First-principles data

According to DFT (PBEsol), an isolated W adatom on a pseudomorphic Ru monolayer on Cu(111) (remark: the added element's arrangement is assumed) has a minimum adatom–Ru distance at the TS of the lowest-barrier hop of 2.31 Å, an adatom z coordinate at the saddle point of the easiest hop, with the clean surface's topmost atom at z = 0 of 1.70 Å, a q_Bader(TS), lowest-barrier hop of 0.58 e and an adatom local spin magnetic moment, magnitude, by Hirshfeld analysis at the saddle of the minimum-barrier hop of 0.00 μ_B.
According to DFT (PBEsol), a single V adatom on Ru(10-10) has a minimum adatom–Ru distance at the TS of the lowest-barrier hop of 2.14 Å, an adatom z coordinate at the saddle point of the easiest hop, with the clean surface's topmost atom at z = 0 of 1.31 Å, a q_Bader(TS), lowest-barrier hop of 0.80 e and an adatom local spin magnetic moment, magnitude, by Hirshfeld analysis at the saddle of the minimum-barrier hop of 0.00 μ_B.
According to DFT (PBEsol), an isolated Co adatom on a pseudomorphic Ru monolayer on Rh(111) (remark: the added element's arrangement is assumed) has a shortest distance to an Ru atom at the most stable adsorption site of 2.31 Å, a z_ad − z_top(clean) at the lowest-energy site of 1.63 Å, a Bader charge at the most stable site of 0.14 e, an unsigned Hirshfeld spin moment of the adatom in its ground-state adsorption site of 1.64 μ_B and an energy of the hcp hollow relative to the fcc hollow of -0.169 eV.